Simulation summary

the gas-phase dissociative electron attachment e⁻ + YCp2Br → YCp2 + Br⁻ was studied in PBE0-D3(BJ)//ωB97X-D3(BJ) (remark: not checked against measurements), where its thermochemical threshold energy at 0 K equals 1.61 eV.

Mo on Si's site in ZrSi2 (Cmcm) (the lowest of the inequivalent sites) was studied in optB86b-vdW on r2SCAN geometries (remark: not checked against measurements), where its solution energy (against bulk Mo and bulk Si) equals 1.91 eV.

Within DFT-HSE06, Sn(Ga)–V(As) in GaAs (spin state with total moment 1 μB for defect charge +1 and 0 μB for defect charge 0, metastable form of the defect at charge +1) (remark: one charge is never the lowest (negative U); such values missed their lab check) is found to have an emission width at 0 K (electron capture at charge +1) of 0.13 eV.

The band of the symmetric Mo-C stretch of CH3 bonded to three Mo (one mode per cell) at the reacting site after the step AlMe2(OiPr) → AlMe(OiPr)* + Me* on pristine Mo(110) (A_cell = 1.1 nm²) was studied in DFT-PBEsol (remark: such values missed their lab check in r2SCAN+rVV10; the product may have lower forms), where its harmonic wavenumber equals 399 cm-1.

Within r2SCAN+rVV10, the reaction Si-O + HCl → Si-Cl + H-O of one molecule with one Si-O bond in borosilicate glass with an atomic ratio B:Si = 4:15 (modeled as Si30B8O72) (single typical site: bond length 1.61 Å, Si under attack with 4 O neighbors, departing O with 2 Si neighbors and a bond angle of 144°) (remark: the glass is a bond-switching model) is found to have a zero-point correction to the energy of the molecule beside the bond before it reacts (relative to the free gas and the empty glass) of 0.05 eV and a zero-point correction to the reaction energy (from the free gas and the empty glass) of 0.14 eV.

Within HSE06 at r2SCAN's lattice, Si(In)–Ti(In) in bixbyite In2O3 (Ia-3) (charge +2, C1 symmetry, local vibrational mode: the 2nd highest of 5 found about its light atoms, mainly a stretch of O-Si) (remark: its lab check passed, but had no case like this) is found to have a harmonic wavenumber of 786 cm-1.

Within PBEsol on r2SCAN geometries, Ga on Ti's site in Ti5Si3 (P63/mcm) (the lowest of the inequivalent sites) (remark: not checked against measurements) is found to have a solution energy (against bulk Ga and bulk Ti) of 1.64 eV.

a superlattice of alternating (111) layers of perovskite SrTiO3 and BaZrO3 (stacking: 2/2 cation planes, applied stress: none, space group: P1) was studied in r2SCAN+rVV10 (remark: not checked against measurements), where its share of O in the valence band edge equals 0.98, its share of Ti in the conduction band edge equals 0.81 and its share of Zr in the conduction band edge equals 0.11.

Within DFT-r2SCAN, an O atom (bonded to 3 In; 2.86 Å from the defect) at interstitial H (charge -1; as H on metal; nearest metals Zn at 1.9 Å, Ga at 2.0 Å, In at 2.1 Å, In at 3.1 Å and In at 3.1 Å) in amorphous In-Ga-Zn oxide (In:Ga:Zn = 10:1:1) (remark: not checked against measurements; a learned potential made the glass; usually not the lowest form at this charge; without the cell's charged background, about 0.2 eV higher per unit of positive charge; with the core hole its sign may differ) is found to have an initial-state O 1s binding-energy shift (relative to its element's mean in the defect-free film) of -0.61 eV and an initial-state O 1s binding-energy shift (relative to the same atom without the defect) of -0.04 eV.

Within r2SCAN+rVV10//rev-vdW-DF2, Al(CH3CH(CH2)CH3)2(EtCp) adsorbed on Al-terminated NiAl(100) (remark: the same calculation in rev-vdW-DF2 missed its lab check; a bond is so stretched that an adsorbate may be little more than its pieces; an adsorbate's ring lies on the surface, and has nearly left its metal; some starts fell apart, so it may be short-lived) is found to have an adsorption energy (negative if bound) of -2.96 eV and a formation energy (against Al(s), CH4(g) and H2(g)) of 10.59 eV.

Within r2SCAN+rVV10//rev-vdW-DF2, Rh(acac)3(ads) + O(ads) → Rh(acac)2(ads) + CH3C(O)2CHC(CH3)O(ads) on Rh(211) (acac: acetylacetonate) (remark: this method puts whole depositions too far uphill; the slab's lower magnetic state isn't used) is found to have a reaction energy (each species adsorbed separately) of -1.95 eV.

FE Hf0.5Zr0.5O2(001) (Pca2_1) between Si-terminated CoSi2(001) plates with no voltage across them (8 cation planes thick, ordered alloy, fluorite-type CoSi2 strained to fit the film, abrupt single-domain model, polarization counted from cubic fluorite, with 1/2 N added for each outermost cation at its top interface, polarized toward the top interface) was studied in r2SCAN+rVV10 (remark: not checked against measurements), where its mean out-of-plane polar cation-anion offset in the bulk equals 0.29 Å.

Within DFT-HSE06, C on N's site next to Ge on Al's site in wurtzite AlN (P63mc) (charge +1, spin 1/2, about Cs symmetry, nucleus: N with 4 Al at 1.88 to 1.93 Å, 3.09 Å from the atom with the most spin) is found to have an isotropic ¹⁴N hyperfine coupling a of 6.16 MHz, an axial ¹⁴N hyperfine coupling b (A∥ = a + 2b) of 3.37 MHz, a quadrupole coupling eQVzz/h of ¹⁴N of 0.48 MHz, a field-gradient asymmetry η of 0.34, a net spin on the atom (in its Voronoi cell) of 0.061 electrons and a net s spin on the atom (in its PAW sphere) of 0.003 electrons.

Within RPBE ΔSCF on r2SCAN+rVV10 geometries, a Si atom (bonded to 2 F, and to O and Ru of the surface) of intact adsorbed SiF2 on Ru(0001)-(2×2) with 0.25 ML of O in hcp sites (coverage 0.99 × 10¹⁴ cm⁻²) (remark: its lab check passed, but had no case like this; a bond of the surface opens) is found to have a core-level Si 2p3/2 binding energy (from the Fermi level, calibrated to one measured line) of 100.89 eV.

Within DD-PBE0 on HSE06 geometries, Nb(Hf)–Y(Hf) in m-HfO2 (charge -1, spin 1/2, about C1 symmetry, nucleus: Hf with 7 O at 2.04 to 2.24 Å, 3.4 Å from the atom with the most spin) (remark: hardly checked against measurements for such a metal; the isotropic part lacks core polarization) is found to have an isotropic ¹⁷⁷Hf hyperfine coupling a of 18.0 MHz and an axial ¹⁷⁷Hf hyperfine coupling b (A∥ = a + 2b) of 0.39 MHz.

The etch reaction CdF2(s) + 2 CO(g) → CdF2(CO)2(g) of crystalline CdF2 (Fm-3m) was studied in r2SCAN+rVV10, where its overall reaction energy per atom removed equals 2.79 eV.